monoclinic ordered Ge0.5Sn0.5Se0.25Te0.75 (C2/m, no. 12) / vdW-DF3-opt1 (remark: doubtful: it includes the strain energy of another functional's geometry) / E_form -0.22 eV atom⁻¹
tetragonal HfMoNb intermetallic (I4mm, no. 107) / RPA@r²SCAN / E_form -0.03 eV atom⁻¹
Cs2Li4UO6 (P-3m1) / HSE06 hybrid DFT / E_form -2.19 eV atom⁻¹
Ni2CuPb (Fm-3m) / PET-OMat-S (machine-learned potential) / E_form 0.18 eV atom⁻¹
triclinic titanium tantalum molybdenum carbide (Ti2TaMoC3) (P-1, no. 2), P-1 ordering, 60% unlike pairs / HSE06 hybrid DFT (remark: doubtful: it includes the strain energy of another functional's geometry) / E_form -0.74 eV atom⁻¹
CuFe2CoNi (P4mm) / PET-OMat-S (machine-learned potential) / E_form 0.02 eV atom⁻¹
monoclinic Ti5Mo3C2N2 (C2, no. 5) / PET-MAD-S 1.6 (machine-learned potential) / E_form -0.86 eV atom⁻¹
monoclinic Zn2P2O7 (P21/c, no. 14) / r2SCAN meta-GGA / E_form -2.23 eV atom⁻¹ [experiment: Zn2P2O7 (C2/c): formation enthalpy = -600 kcal/mol (single crystal, 298.15 K)]
GeSiC (P-3m1) / rSCAN (remark: doubtful: it includes the strain energy of another functional's geometry) / E_form 0.15 eV atom⁻¹
tetragonal lanthanum palladium gallium silicide (La2Pd4Ga3Si) (P-4m2, no. 115) / MS-PBEl / E_form -0.89 eV atom⁻¹
cubic potassium tantalum ruthenium oxide (K2TaRuO6) (Fm-3m, no. 225) / DFT-LDA (remark: not the ground state; doubtful: it includes the strain energy of another functional's geometry) / E_form -2.40 eV atom⁻¹
hexagonal Sb3Se4 (P63/m, no. 176) / HSE06 hybrid DFT / E_form -0.03 eV atom⁻¹